According to WC, YSc2Al2N5 (space group R3m, rhombohedral) (ordered R3m structure with 10% unlike-atom pairs) (remark: doubtful: it includes the strain energy of another functional's geometry) has an enthalpy of formation of -1.87 eV atom⁻¹.

At the SevenNet-0 (machine-learned potential) level, FePtNi2 (space group Pmm2, orthorhombic) shows an enthalpy of formation of -0.06 eV atom⁻¹.